Calculated properties

formula & symmetry & system & functional & result \\
\hline
barite-type BaSeO$_{4}$ & - & gap: HSE06, wavelength: 589, thickness: 500 & an independent-particle absorption spectrum (r2SCAN+rVV10, shifted to HSE06's gap) & calculated energy of the absorption threshold above the fundamental gap 0.56 eV; index of refraction n for 589 nm light 1.77; birefringence value (Δn) at λ = 589 nm 0.037 \\
CdI2-type MnI$_{2}$ & - & - & r2SCAN+rVV10 & mean atomic volume 33 Å3/atom \\
B2 FeCo (110) & Pm$\bar{3}$m, cubic & slab: large & the study of adsorption in BEEF-vdW (on RPBE's structures) & BEEF-vdW ensemble spread of the O* binding energy 0.22 eV \\
LaMoO$_{4}$ & C2/c, monoclinic & - & r²SCAN & heat of formation -2.9 eV per atom \\
MgAl2SnN4 & Pmn21 & - & r²SCAN & mean atomic volume 12 Å3/atom \\
Zr2Co12P7 & P-6 & - & r²SCAN & maximum local magnetic moment 1.26 μ_B; saturation magnetization 0.36 T; spin polarization ratio at the Fermi energy (absolute value) 31 %; energy of the lowest non-ferromagnetic order relative to the ferromagnetic state 29 meV per magnetic atom \\
SrCa3O4 & Pm-3m & - & r²SCAN & optical permittivity ε$_{opt}$ 3.53; lowest optical phonon frequency at Γ 153 cm⁻¹; highest Γ-point phonon frequency including LO–TO splitting 545 cm⁻¹ \\
Ru2Ge3 & P-4c2 & interstitial Co & r²SCAN & binding energy of a single interstitial Co atom -1.67 eV; relaxation volume Ω$_{rel}$ of an interstitial cobalt atom 10.7 Å^3; change in total magnetic moment of the cell on adding one Co atom 1 μ_B \\